Calculated properties

lutetium iron boride (LuFe$_4$B) (space group P6/mmm)
functional: r2SCAN
local magnetic moment on B: -0.19 μ_B

barium aluminum silicide (Ba$_2$AlSi) (space group Amm2)
functional: r2SCAN
local magnetic moment on Al: 0.09 μ_B